First-principles data

r2SCAN+rVV10 predicts that R32 Ni3S2(10-11) on P-6m2 WC(10-10) has a work of separation per unit area of 2.51 J/m^2, a d_min (film–substrate) of 1.79 angstrom and a contact potential across the interface of -0.800 eV.